Simulation summary

Q: What does PBE0 give for Ti2Sm2O5S2 (I4/mmm) (remark: 4f levels left out)?
A: The calculated minimum vertical gap between the valence and conduction bands is 2.71 eV.
As measured, it has a band gap of 2.13 eV.

Q: What does r2SCAN meta-GGA give for BaIn2O4 (barium indium oxide) (P2_1/c)?
A: The lattice parameter a is 10.427 Å, the b lattice parameter is 5.849 Å, the lattice parameter c is 14.484 Å and the ∠(a, c) is 110.07 degrees.